First-principles data

BiGa₂P (I-42d, tetragonal)
functional: r2SCAN+rVV10
mean Bader charge (Ga): 0.60 e
mean Bader charge (Bi): -0.32 e
mean Bader charge (P): -0.87 e

WTa₄Ti₂ (P-1, triclinic)
functional: r²SCAN
states at Fermi level with spin-orbit coupling: 1.13 per eV per atom
cohesive energy with spin-orbit coupling: 6.69 eV/atom